DFT results

1. rhombohedral Al7Mo6Ti15 (R-3): PBEsol net magnetization 0.00 Bohr magnetons per atom